Relaxed structures from a DFT study of these cases:
- the reaction NiCl2* + pyridine(g) → NiCl2(py)* (py = pyridine) at a top Ni atom (originally bonded to 5 O) on bare NiO(100)
- the reaction NiCl2(py)* + 2 H* (on O) → Ni vacancy holding 2 H + NiCl2(py)(g) (py = pyridine) at a top Ni atom (originally bonded to 5 O) on bare NiO(100)
- the reaction Ni* + 2 HCl(g) + pyridine(g) → Ni vacancy holding 2 H + NiCl2(py)(g) (py = pyridine) at a top Ni atom (originally bonded to 5 O) on bare NiO(100)
- the etch reaction NiO(s) + 2 HCl(g) + pyridine(g) → NiCl2(py)(g) + H2O(g) (py = pyridine) of bulk NiO (Fm-3m)
- a top Ni atom (originally bonded to 5 O) carrying 2 Cl (the surface has 2 H on its O atoms) on bare NiO(100)
- a top Ni atom (originally bonded to 5 O) carrying 2 Cl and 1 py (the surface has 2 H on its O atoms; py = pyridine) on bare NiO(100)

They can include metastable forms and reference structures, such as a clean host or a free molecule. Learned potentials proposed many of the starting structures, and made any amorphous part.

A slab (C5Cl2H7NNi80O80), relaxed in r2SCAN+rVV10 with the first 64 atoms held:
175
Lattice="11.7531 0 0 2.9383 11.7208 0 0 0 27.5" pbc="T T F"
O 0 0.001 6
O 2.938 0.001 6
O 5.876 0.001 6
O 8.815 0.001 6
Ni 1.469 1.471 6.013
Ni 4.407 1.471 6.012
Ni 7.346 1.471 6.012
Ni 10.284 1.471 6.012
O 2.938 2.932 6
O 5.876 2.932 6
O 8.815 2.932 6
O 11.753 2.932 6
Ni 1.469 4.401 6.013
Ni 4.407 4.401 6.013
Ni 7.346 4.401 6.013
Ni 10.284 4.401 6.013
O 2.938 5.862 6
O 5.876 5.862 6
O 8.815 5.862 6
O 11.753 5.862 6
Ni 4.407 7.331 6.013
Ni 7.346 7.331 6.013
Ni 10.284 7.331 6.013
Ni 13.222 7.331 6.013
O 2.938 8.792 6
O 5.877 8.792 6
O 8.815 8.792 6
O 11.753 8.792 6
Ni 4.407 10.261 6.013
Ni 7.346 10.261 6.013
Ni 10.284 10.261 6.013
Ni 13.222 10.261 6.013
Ni 2.938 2.915 8.049
Ni 5.877 2.915 8.049
Ni 8.815 2.915 8.049
Ni 11.753 2.915 8.049
Ni 2.938 5.845 8.049
Ni 5.877 5.845 8.049
Ni 8.815 5.845 8.049
Ni 11.753 5.845 8.049
Ni 2.938 8.775 8.049
Ni 5.877 8.775 8.049
Ni 8.815 8.775 8.049
Ni 11.753 8.775 8.049
Ni 2.938 11.705 8.049
Ni 5.876 11.705 8.049
Ni 8.815 11.705 8.049
Ni 11.753 11.705 8.049
O 1.469 1.448 8.062
O 4.407 1.448 8.061
O 7.346 1.448 8.061
O 10.284 1.448 8.062
O 1.469 4.378 8.062
O 4.407 4.378 8.062
O 7.346 4.378 8.062
O 10.284 4.378 8.062
O 4.407 7.308 8.062
O 7.346 7.308 8.062
O 10.284 7.308 8.062
O 13.222 7.308 8.062
O 4.407 10.238 8.062
O 7.346 10.238 8.062
O 10.284 10.238 8.062
O 13.222 10.238 8.062
Ni 1.469 1.439 10.123
Ni 4.41 1.443 10.123
Ni 7.346 1.443 10.125
Ni 10.283 1.438 10.124
O 2.939 2.908 10.128
O 5.874 2.915 10.132
O 8.812 2.91 10.13
O 11.749 2.908 10.12
Ni 1.473 4.376 10.132
Ni 4.403 4.38 10.147
Ni 7.342 4.378 10.138
Ni 10.28 4.376 10.125
O 5.885 5.826 10.137
O 8.811 5.839 10.132
O 11.753 5.838 10.13
Ni 4.405 7.299 10.125
Ni 7.34 7.306 10.134
Ni 10.283 7.302 10.127
Ni 13.228 7.296 10.146
O 2.926 8.773 10.138
O 5.882 8.772 10.134
O 8.816 8.766 10.126
O 11.76 8.762 10.134
Ni 4.411 10.224 10.133
Ni 7.343 10.229 10.13
Ni 10.287 10.23 10.124
Ni 13.228 10.227 10.138
O 2.94 11.694 10.131
O 5.876 11.698 10.125
O 8.82 11.699 10.123
O 11.758 11.694 10.129
O 2.928 5.827 10.152
O 4.399 7.284 12.115
O 1.464 1.425 12.183
O 4.414 1.438 12.185
O 7.358 1.437 12.188
O 10.276 1.427 12.188
Ni 2.936 2.896 12.197
Ni 5.877 2.909 12.204
Ni 8.808 2.901 12.203
Ni 11.744 2.89 12.177
O 1.473 4.371 12.2
O 7.327 4.39 12.23
O 10.267 4.363 12.189
Ni 8.803 5.835 12.217
Ni 11.748 5.825 12.2
Ni 5.833 5.873 12.221
O 7.345 7.301 12.204
O 10.281 7.298 12.189
Ni 2.979 8.709 12.217
Ni 8.82 8.771 12.196
Ni 11.764 8.757 12.21
O 4.41 10.225 12.202
O 7.359 10.24 12.184
O 10.294 10.234 12.187
O 13.248 10.204 12.232
Ni 2.94 11.675 12.213
Ni 5.886 11.691 12.197
Ni 8.824 11.696 12.197
Ni 11.761 11.682 12.202
O 4.396 4.379 12.26
Ni 2.96 5.851 12.281
O 13.235 7.28 12.258
Ni 5.856 8.737 12.263
Ni 1.456 1.404 14.229
Ni 4.42 1.414 14.23
Ni 7.349 1.41 14.235
Ni 10.285 1.409 14.232
O 2.915 2.833 14.224
O 5.905 2.865 14.231
O 11.716 2.857 14.198
Ni 1.394 4.273 14.226
Ni 10.265 4.337 14.236
O 11.691 5.793 14.228
Ni 10.274 7.282 14.234
Ni 7.389 7.373 14.238
O 8.865 8.757 14.249
O 11.738 8.772 14.234
Ni 4.508 10.238 14.232
Ni 7.393 10.25 14.243
Ni 10.289 10.216 14.235
O 2.949 0.001 14.256
O 8.818 2.873 14.268
Ni 4.386 4.249 14.334
Ni 7.389 4.298 14.276
O 5.986 5.824 14.286
O 8.806 5.818 14.278
Ni 13.122 7.255 14.332
O 2.949 8.861 14.284
O 6.01 8.876 14.286
Ni 13.181 10.255 14.284
O 2.939 11.675 14.273
O 8.839 11.694 14.255
O 11.756 11.685 14.267
O 2.799 5.692 14.418
H 5.381 6.277 14.889
H 3.376 8.249 14.901
Ni 2.613 5.494 16.35
Cl 4.528 4.402 16.745
H 2.593 2.592 16.828
N 1.215 4.123 16.796
H 11.471 5.539 16.831
Cl 13.304 7.433 16.758
C 1.543 2.824 16.951
C 11.678 4.484 16.953
C 0.599 1.852 17.234
C 10.682 3.563 17.234
H 0.911 0.82 17.338
H 9.659 3.902 17.341
C 11.019 2.222 17.365
H 10.258 1.478 17.572

A slab (C5Cl2H7NNi80O80), relaxed in r2SCAN+rVV10 with the first 64 atoms held:
175
Lattice="11.7531 0 0 2.9383 11.7208 0 0 0 27.5" pbc="T T F"
O 0 0.001 6
O 2.938 0.001 6
O 5.876 0.001 6
O 8.815 0.001 6
Ni 1.469 1.471 6.013
Ni 4.407 1.471 6.012
Ni 7.346 1.471 6.012
Ni 10.284 1.471 6.012
O 2.938 2.932 6
O 5.876 2.932 6
O 8.815 2.932 6
O 11.753 2.932 6
Ni 1.469 4.401 6.013
Ni 4.407 4.401 6.013
Ni 7.346 4.401 6.013
Ni 10.284 4.401 6.013
O 2.938 5.862 6
O 5.876 5.862 6
O 8.815 5.862 6
O 11.753 5.862 6
Ni 4.407 7.331 6.013
Ni 7.346 7.331 6.013
Ni 10.284 7.331 6.013
Ni 13.222 7.331 6.013
O 2.938 8.792 6
O 5.877 8.792 6
O 8.815 8.792 6
O 11.753 8.792 6
Ni 4.407 10.261 6.013
Ni 7.346 10.261 6.013
Ni 10.284 10.261 6.013
Ni 13.222 10.261 6.013
Ni 2.938 2.915 8.049
Ni 5.877 2.915 8.049
Ni 8.815 2.915 8.049
Ni 11.753 2.915 8.049
Ni 2.938 5.845 8.049
Ni 5.877 5.845 8.049
Ni 8.815 5.845 8.049
Ni 11.753 5.845 8.049
Ni 2.938 8.775 8.049
Ni 5.877 8.775 8.049
Ni 8.815 8.775 8.049
Ni 11.753 8.775 8.049
Ni 2.938 11.705 8.049
Ni 5.876 11.705 8.049
Ni 8.815 11.705 8.049
Ni 11.753 11.705 8.049
O 1.469 1.448 8.062
O 4.407 1.448 8.061
O 7.346 1.448 8.061
O 10.284 1.448 8.062
O 1.469 4.378 8.062
O 4.407 4.378 8.062
O 7.346 4.378 8.062
O 10.284 4.378 8.062
O 4.407 7.308 8.062
O 7.346 7.308 8.062
O 10.284 7.308 8.062
O 13.222 7.308 8.062
O 4.407 10.238 8.062
O 7.346 10.238 8.062
O 10.284 10.238 8.062
O 13.222 10.238 8.062
Ni 1.474 1.438 10.135
Ni 4.403 1.443 10.136
Ni 7.342 1.445 10.129
Ni 10.288 1.438 10.127
O 2.944 2.906 10.138
O 5.873 2.909 10.14
O 8.815 2.906 10.129
O 11.757 2.903 10.128
Ni 1.475 4.372 10.131
Ni 4.405 4.376 10.148
Ni 7.342 4.371 10.137
Ni 10.284 4.366 10.12
O 2.932 5.823 10.132
O 5.885 5.825 10.14
O 8.811 5.837 10.128
O 11.748 5.833 10.116
Ni 4.406 7.3 10.119
Ni 7.343 7.301 10.131
Ni 10.283 7.302 10.12
Ni 13.227 7.302 10.119
O 2.936 8.778 10.136
O 5.888 8.779 10.142
O 8.813 8.77 10.127
O 11.75 8.77 10.117
Ni 4.407 10.227 10.15
Ni 7.341 10.233 10.139
Ni 10.283 10.238 10.121
Ni 13.229 10.23 10.131
O 2.944 11.696 10.136
O 5.873 11.693 10.141
O 8.809 11.699 10.131
O 11.752 11.701 10.127
O 4.424 7.29 12.105
O 1.471 1.429 12.207
O 4.405 1.435 12.209
O 7.347 1.444 12.199
O 10.29 1.433 12.195
Ni 2.939 2.904 12.22
Ni 5.869 2.913 12.229
Ni 8.818 2.892 12.2
Ni 11.762 2.89 12.205
O 10.282 4.35 12.183
O 1.472 4.367 12.195
O 7.34 4.381 12.217
Ni 8.822 5.818 12.198
Ni 11.749 5.816 12.177
Ni 2.964 5.869 12.24
Ni 5.841 5.859 12.227
O 7.346 7.296 12.202
O 10.28 7.297 12.178
O 13.202 7.294 12.16
Ni 2.968 8.709 12.243
Ni 5.844 8.722 12.226
Ni 8.822 8.771 12.197
Ni 11.747 8.772 12.178
O 7.339 10.212 12.223
O 10.279 10.245 12.184
O 13.225 10.225 12.196
Ni 2.944 11.675 12.219
Ni 5.872 11.676 12.236
Ni 8.813 11.702 12.202
Ni 11.758 11.694 12.202
O 4.409 4.377 12.265
O 4.413 10.207 12.267
Ni 7.348 1.422 14.247
Ni 10.296 1.404 14.245
Ni 1.446 4.334 14.236
Ni 10.309 4.324 14.231
O 11.724 5.795 14.217
Ni 7.532 7.278 14.222
Ni 10.314 7.277 14.229
Ni 13.117 7.278 14.169
O 11.721 8.763 14.216
Ni 10.305 10.229 14.23
Ni 13.196 10.216 14.237
Ni 1.473 1.403 14.256
Ni 4.401 1.441 14.259
O 2.919 2.878 14.268
O 5.872 2.889 14.272
O 8.843 2.856 14.261
O 11.757 2.871 14.264
Ni 7.43 4.265 14.26
Ni 4.339 4.352 14.349
O 2.835 5.818 14.259
O 6.148 5.792 14.324
O 8.892 5.795 14.255
O 2.828 8.753 14.27
O 6.149 8.771 14.323
O 8.89 8.77 14.256
Ni 7.431 10.296 14.27
O 5.875 11.679 14.28
O 8.837 11.711 14.263
O 11.753 11.685 14.261
O 14.677 11.68 14.268
Ni 4.342 10.211 14.356
H 5.711 5.922 15.192
H 5.708 8.639 15.189
Ni 3.439 7.274 15.56
H 1.675 5.221 16.744
Cl 4.442 5.399 16.672
N 13.475 7.277 16.659
Cl 4.449 9.152 16.674
H 13.43 9.332 16.736
C 12.883 6.121 17.006
C 12.883 8.433 17.001
C 11.666 6.082 17.661
C 11.666 8.475 17.656
H 11.223 5.127 17.908
H 11.222 9.431 17.899
C 11.037 7.279 17.978
H 10.075 7.28 18.477

A slab (C5Cl2H7NNi80O80), relaxed in r2SCAN+rVV10 with the first 64 atoms held:
175
Lattice="11.7531 0 0 2.9383 11.7208 0 0 0 27.5" pbc="T T F"
O 0 0.001 6
O 2.938 0.001 6
O 5.876 0.001 6
O 8.815 0.001 6
Ni 1.469 1.471 6.013
Ni 4.407 1.471 6.012
Ni 7.346 1.471 6.012
Ni 10.284 1.471 6.012
O 2.938 2.932 6
O 5.876 2.932 6
O 8.815 2.932 6
O 11.753 2.932 6
Ni 1.469 4.401 6.013
Ni 4.407 4.401 6.013
Ni 7.346 4.401 6.013
Ni 10.284 4.401 6.013
O 2.938 5.862 6
O 5.876 5.862 6
O 8.815 5.862 6
O 11.753 5.862 6
Ni 4.407 7.331 6.013
Ni 7.346 7.331 6.013
Ni 10.284 7.331 6.013
Ni 13.222 7.331 6.013
O 2.938 8.792 6
O 5.877 8.792 6
O 8.815 8.792 6
O 11.753 8.792 6
Ni 4.407 10.261 6.013
Ni 7.346 10.261 6.013
Ni 10.284 10.261 6.013
Ni 13.222 10.261 6.013
Ni 2.938 2.915 8.049
Ni 5.877 2.915 8.049
Ni 8.815 2.915 8.049
Ni 11.753 2.915 8.049
Ni 2.938 5.845 8.049
Ni 5.877 5.845 8.049
Ni 8.815 5.845 8.049
Ni 11.753 5.845 8.049
Ni 2.938 8.775 8.049
Ni 5.877 8.775 8.049
Ni 8.815 8.775 8.049
Ni 11.753 8.775 8.049
Ni 2.938 11.705 8.049
Ni 5.876 11.705 8.049
Ni 8.815 11.705 8.049
Ni 11.753 11.705 8.049
O 1.469 1.448 8.062
O 4.407 1.448 8.061
O 7.346 1.448 8.061
O 10.284 1.448 8.062
O 1.469 4.378 8.062
O 4.407 4.378 8.062
O 7.346 4.378 8.062
O 10.284 4.378 8.062
O 4.407 7.308 8.062
O 7.346 7.308 8.062
O 10.284 7.308 8.062
O 13.222 7.308 8.062
O 4.407 10.238 8.062
O 7.346 10.238 8.062
O 10.284 10.238 8.062
O 13.222 10.238 8.062
Ni 1.474 1.439 10.134
Ni 4.404 1.443 10.136
Ni 7.342 1.446 10.129
Ni 10.289 1.438 10.127
O 2.943 2.907 10.138
O 5.871 2.911 10.14
O 8.815 2.907 10.129
O 11.756 2.902 10.129
Ni 1.475 4.373 10.131
Ni 4.405 4.376 10.148
Ni 7.342 4.371 10.136
Ni 10.285 4.367 10.12
O 2.934 5.825 10.132
O 5.887 5.825 10.14
O 8.812 5.836 10.128
O 11.749 5.833 10.117
Ni 4.407 7.3 10.119
Ni 7.342 7.302 10.131
Ni 10.283 7.302 10.119
Ni 13.227 7.301 10.119
O 2.935 8.778 10.136
O 5.885 8.778 10.142
O 8.811 8.769 10.128
O 11.75 8.771 10.117
Ni 4.408 10.227 10.15
Ni 7.341 10.233 10.139
Ni 10.283 10.238 10.12
Ni 13.229 10.23 10.132
O 2.946 11.694 10.137
O 5.874 11.694 10.143
O 8.81 11.699 10.13
O 11.754 11.701 10.127
O 4.424 7.29 12.105
O 1.471 1.43 12.206
O 4.403 1.437 12.209
O 7.346 1.444 12.199
O 10.29 1.432 12.195
Ni 2.939 2.905 12.22
Ni 5.869 2.913 12.229
Ni 8.818 2.891 12.2
Ni 11.761 2.89 12.205
O 10.283 4.35 12.182
O 1.474 4.366 12.195
O 7.34 4.382 12.216
Ni 8.823 5.818 12.199
Ni 11.749 5.816 12.178
Ni 2.964 5.87 12.24
Ni 5.841 5.86 12.227
O 7.345 7.295 12.202
O 10.28 7.297 12.177
O 13.202 7.295 12.16
Ni 2.968 8.709 12.243
Ni 5.845 8.723 12.226
Ni 8.822 8.771 12.197
Ni 11.747 8.772 12.178
O 7.339 10.212 12.222
O 10.281 10.245 12.182
O 13.226 10.225 12.196
Ni 2.944 11.675 12.22
Ni 5.872 11.676 12.236
Ni 8.813 11.703 12.202
Ni 11.758 11.695 12.201
O 4.409 4.378 12.265
O 4.413 10.207 12.267
Ni 7.348 1.422 14.247
Ni 10.295 1.404 14.245
Ni 1.446 4.334 14.237
Ni 10.309 4.324 14.231
O 11.725 5.794 14.216
Ni 7.533 7.278 14.222
Ni 10.314 7.277 14.229
Ni 13.117 7.278 14.17
O 11.722 8.764 14.215
Ni 10.304 10.229 14.229
Ni 13.196 10.217 14.237
Ni 1.473 1.404 14.257
Ni 4.402 1.441 14.259
O 2.918 2.879 14.267
O 5.871 2.891 14.271
O 8.843 2.857 14.26
O 11.758 2.871 14.263
Ni 7.43 4.265 14.26
Ni 4.339 4.352 14.349
O 2.835 5.818 14.26
O 6.148 5.792 14.323
O 8.892 5.794 14.255
O 2.828 8.753 14.269
O 6.149 8.771 14.323
O 8.89 8.77 14.254
Ni 7.431 10.297 14.27
O 5.874 11.679 14.279
O 8.837 11.711 14.262
O 11.755 11.685 14.26
O 14.678 11.68 14.267
Ni 4.343 10.211 14.357
H 5.711 5.922 15.191
H 5.709 8.639 15.19
Ni 3.439 7.275 15.56
H 1.676 5.226 16.747
Cl 4.443 5.404 16.673
N 13.476 7.281 16.66
Cl 4.449 9.156 16.674
H 13.43 9.336 16.736
C 12.883 6.126 17.008
C 12.884 8.438 17.002
C 11.666 6.088 17.662
C 11.666 8.48 17.655
H 11.221 5.133 17.909
H 11.222 9.437 17.897
C 11.036 7.285 17.977
H 10.073 7.287 18.473

A slab (C5Cl2H7NNi80O80), relaxed in r2SCAN+rVV10 with the first 64 atoms held:
175
Lattice="11.7531 0 0 2.9383 11.7208 0 0 0 27.5" pbc="T T F"
O 0 0.001 6
O 2.938 0.001 6
O 5.876 0.001 6
O 8.815 0.001 6
Ni 1.469 1.471 6.013
Ni 4.407 1.471 6.012
Ni 7.346 1.471 6.012
Ni 10.284 1.471 6.012
O 2.938 2.932 6
O 5.876 2.932 6
O 8.815 2.932 6
O 11.753 2.932 6
Ni 1.469 4.401 6.013
Ni 4.407 4.401 6.013
Ni 7.346 4.401 6.013
Ni 10.284 4.401 6.013
O 2.938 5.862 6
O 5.876 5.862 6
O 8.815 5.862 6
O 11.753 5.862 6
Ni 4.407 7.331 6.013
Ni 7.346 7.331 6.013
Ni 10.284 7.331 6.013
Ni 13.222 7.331 6.013
O 2.938 8.792 6
O 5.877 8.792 6
O 8.815 8.792 6
O 11.753 8.792 6
Ni 4.407 10.261 6.013
Ni 7.346 10.261 6.013
Ni 10.284 10.261 6.013
Ni 13.222 10.261 6.013
Ni 2.938 2.915 8.049
Ni 5.877 2.915 8.049
Ni 8.815 2.915 8.049
Ni 11.753 2.915 8.049
Ni 2.938 5.845 8.049
Ni 5.877 5.845 8.049
Ni 8.815 5.845 8.049
Ni 11.753 5.845 8.049
Ni 2.938 8.775 8.049
Ni 5.877 8.775 8.049
Ni 8.815 8.775 8.049
Ni 11.753 8.775 8.049
Ni 2.938 11.705 8.049
Ni 5.876 11.705 8.049
Ni 8.815 11.705 8.049
Ni 11.753 11.705 8.049
O 1.469 1.448 8.062
O 4.407 1.448 8.061
O 7.346 1.448 8.061
O 10.284 1.448 8.062
O 1.469 4.378 8.062
O 4.407 4.378 8.062
O 7.346 4.378 8.062
O 10.284 4.378 8.062
O 4.407 7.308 8.062
O 7.346 7.308 8.062
O 10.284 7.308 8.062
O 13.222 7.308 8.062
O 4.407 10.238 8.062
O 7.346 10.238 8.062
O 10.284 10.238 8.062
O 13.222 10.238 8.062
Ni 1.473 1.439 10.134
Ni 4.404 1.443 10.135
Ni 7.342 1.445 10.129
Ni 10.289 1.438 10.127
O 2.943 2.906 10.137
O 5.871 2.91 10.142
O 8.814 2.905 10.129
O 11.756 2.902 10.129
Ni 1.474 4.373 10.131
Ni 4.405 4.376 10.148
Ni 7.342 4.371 10.136
Ni 10.285 4.366 10.12
O 2.933 5.824 10.132
O 5.886 5.824 10.14
O 8.812 5.836 10.128
O 11.75 5.835 10.117
Ni 4.406 7.301 10.119
Ni 7.343 7.301 10.131
Ni 10.283 7.302 10.12
Ni 13.227 7.302 10.119
O 2.934 8.778 10.137
O 5.887 8.779 10.142
O 8.812 8.768 10.129
O 11.75 8.77 10.117
Ni 4.407 10.226 10.15
Ni 7.341 10.233 10.138
Ni 10.283 10.238 10.12
Ni 13.229 10.23 10.132
O 2.945 11.695 10.137
O 5.874 11.694 10.142
O 8.811 11.7 10.131
O 11.755 11.7 10.128
O 4.424 7.29 12.105
O 1.471 1.429 12.206
O 4.403 1.436 12.209
O 7.346 1.444 12.199
O 10.29 1.432 12.195
Ni 2.938 2.904 12.22
Ni 5.869 2.913 12.229
Ni 8.818 2.892 12.2
Ni 11.761 2.889 12.206
O 10.283 4.349 12.183
O 1.474 4.367 12.195
O 7.34 4.382 12.216
Ni 8.823 5.818 12.198
Ni 11.748 5.815 12.178
Ni 2.964 5.869 12.24
Ni 5.841 5.859 12.226
O 7.345 7.296 12.202
O 10.28 7.297 12.179
O 13.201 7.295 12.161
Ni 2.968 8.709 12.243
Ni 5.844 8.723 12.226
Ni 8.822 8.771 12.197
Ni 11.748 8.772 12.178
O 7.339 10.212 12.222
O 10.281 10.245 12.183
O 13.226 10.224 12.197
Ni 2.945 11.674 12.22
Ni 5.872 11.676 12.236
Ni 8.813 11.703 12.202
Ni 11.758 11.694 12.202
O 4.409 4.378 12.265
O 4.413 10.207 12.267
Ni 7.348 1.423 14.248
Ni 10.295 1.404 14.246
Ni 1.447 4.334 14.236
Ni 10.309 4.324 14.231
O 11.724 5.795 14.217
Ni 7.532 7.278 14.222
Ni 10.314 7.277 14.229
Ni 13.117 7.278 14.17
O 11.722 8.763 14.217
Ni 10.304 10.229 14.23
Ni 13.196 10.217 14.237
Ni 1.473 1.403 14.257
Ni 4.402 1.441 14.259
O 2.918 2.878 14.267
O 5.871 2.89 14.271
O 8.843 2.856 14.26
O 11.757 2.871 14.263
Ni 7.43 4.265 14.26
Ni 4.339 4.352 14.348
O 2.836 5.817 14.259
O 6.149 5.792 14.322
O 8.892 5.795 14.254
O 2.828 8.753 14.27
O 6.149 8.772 14.325
O 8.89 8.769 14.254
Ni 7.431 10.297 14.27
O 5.874 11.679 14.279
O 8.837 11.711 14.262
O 11.754 11.685 14.26
O 14.678 11.68 14.267
Ni 4.343 10.21 14.357
H 5.71 5.922 15.19
H 5.71 8.64 15.193
Ni 3.44 7.275 15.557
H 1.686 5.216 16.741
Cl 4.446 5.404 16.672
N 13.477 7.272 16.657
Cl 4.447 9.155 16.674
H 13.423 9.327 16.735
C 12.893 6.114 17.011
C 12.884 8.426 17.007
C 11.685 6.07 17.682
C 11.674 8.462 17.677
H 11.249 5.112 17.935
H 11.229 9.417 17.926
C 11.055 7.264 18.007
H 10.101 7.261 18.52
